We ran r²SCAN on Mo₅Si₃ (pentamolybdenum trisilicide) (space group I4/mcm, #140) (W₅Si₃-type, (110)[001] shear, other stress components relaxed) and found that its true shear stress (at 1.4% shear strain) is 1.61 GPa, its true shear stress (at 3.5% shear strain) is 3.99 GPa, its true shear stress (at 7% shear strain) is 7.75 GPa, its true shear stress (at 10.5% shear strain) is 11.1 GPa, its true shear stress (at 14% shear strain) is 14.0 GPa and its true shear stress (at 17.5% shear strain) is 16.3 GPa.
We ran RPBE on AuSn (space group P63/mmc) (NiAs-type structure, in shear on (10-10) along [-12-10], other stresses relaxed) (remark: the structure may change to another form before the highest stress) and found that its true shear stress (at 22.8% shear strain) is 1.80 GPa, its true shear stress (at 24.5% shear strain) is 1.84 GPa and its true shear stress (at 28% shear strain) is 2.05 GPa.
When ScN (space group Fm-3m) (in shear on (111) along [11-2], other stresses relaxed) is calculated with GGA-PBEsol (remark: past the first instability in r2SCAN), the true shear stress (at 10.5% shear strain) is 17.3 GPa, the true shear stress (at 14% shear strain) is 22.7 GPa, the true shear stress (at 17.5% shear strain) is 27.5 GPa, the true shear stress (at 21% shear strain) is 31.8 GPa, the true shear stress (at 24.5% shear strain) is 35.3 GPa and the true shear stress (at 28% shear strain) is 38.3 GPa.
We ran r²SCAN on an ordered substitutional alloy with Si occupying 1/8 of the P sites in InP (indium(III) phosphide) (space group F-43m, #216) (electrically neutral F-43m cell of In₈P₇Si, shear loading along [11-2] on (111), fully relaxed apart from the imposed shear) and found that its true shear stress (at 42% shear strain) is 4.36 GPa.